Crystal  Symmetry  Functional  Bulk modulus [GPa]
Rh4GaAl3  P4/mmm  DFT (PBEsol)  214